Computed values

| crystal | system | functional | remark | quadrupole coupling C_Q of ¹⁷O [MHz] | field-gradient asymmetry η |
|---|---|---|---|---|---|
| a-InGaZnO4 | O atom (of a hydroxyl; neighbours Zn at 2.02 Å (which has 5 O), Zn at 2.14 Å (4 O), In at 2.40 Å (6 O); H at 0.989 Å; 0.99 Å from the defect) at interstitial H (charge -1; as a hydroxyl; nearest metals Zn at 2.4 Å, Zn at 2.4 Å, Zn at 2.5 Å, In at 2.7 Å and Ga at 2.8 Å) | r²SCAN | such values missed their lab check; a learned potential made the glass; metals trap two of the electrons, and in HSE06 such forms are almost never as stable as charge +1; includes a lasting rearrangement of the glass | -4.21 | 0.19 |